Computed values

Compound, System, Functional, Remark, Piezoelectric constant d33 [pm/V], Piezoelectric constant d31 [pm/V], Piezoelectric constant d15 [pm/V], "Piezoelectric constant d33,f of a clamped film (along c) [pm/V]"
wurtzite-type GaN with yttrium substituted on 50% of the cation sites, "stress-free, one quasi-random Ga24Y24N48 cell, single domain", DFT-PBEsol, the same calculation in r2SCAN+rVV10 missed its lab check, 42.9, -18.1, -3.3, 16.92